Calculations on Os dissolved in tantalum mononitride in P-6m2 (rich limits from the elemental reference phases or the onset of spontaneous vacancy formation, neglecting secondary compound phases) with RPBE on r²SCAN geometries (remark: the same calculation in r2SCAN missed its lab check) yield an equilibrium activation energy of diffusion by Ta vacancies, from its most stable site (Ta-rich) of 5.43 eV and an equilibrium activation energy of diffusion by Ta vacancies, from its most stable site (N-rich) of 3.54 eV.